Computed values

Ni4B3 (#15), at the r2SCAN equilibrium geometry, lattice constants ordered b < a < c
functional: LAK
average Fermi velocity: 2.98 ×10⁵ m/s

CoHf2P (#11), at the r2SCAN equilibrium geometry, lattice constants ordered b < a < c
functional: DFT (PBEsol)
average Fermi velocity: 3.48 ×10⁵ m/s

RuLuB4 (#55), r2SCAN-relaxed structure, c < a < b
functional: HSE06 hybrid DFT
average Fermi velocity: 5.75 ×10⁵ m/s

In2RuLi (#225), r2SCAN-optimized geometry
functional: DFT (PBEsol)
average Fermi velocity: 7.13 ×10⁵ m/s

Cu4Nb5Si4 (#87), r2SCAN-optimized geometry
functional: r2SCAN with spin–orbit coupling
average Fermi velocity: 3.59 ×10⁵ m/s

Ru2YGe2 (#139), r2SCAN-optimized geometry
functional: LAK
average Fermi velocity: 5.84 ×10⁵ m/s

Cu4TlS3 (#123), r2SCAN-optimized geometry
functional: r2SCAN meta-GGA
average Fermi velocity: 2.86 ×10⁵ m/s

NiHfGe (#62), at the r2SCAN equilibrium geometry, lattice constants ordered b < a < c
functional: LAK
average Fermi velocity: 3.20 ×10⁵ m/s

cubic Laves phase Pt2Sr, r2SCAN-optimized geometry
functional: DFT (PBEsol)
average Fermi velocity: 4.88 ×10⁵ m/s

Co3HfB2 (#191), r2SCAN-optimized geometry
functional: r2SCAN with spin–orbit coupling
remark: the lattice has imaginary phonons at 295 K in one or more functionals
average Fermi velocity: 5.03 ×10⁵ m/s

Sn3ZnZr5 (#193), r2SCAN-optimized geometry
functional: r2SCAN with spin–orbit coupling
average Fermi velocity: 3.32 ×10⁵ m/s

TlTi2C MAX phase, r2SCAN-optimized geometry
functional: DFT (PBEsol)
average Fermi velocity: 5.10 ×10⁵ m/s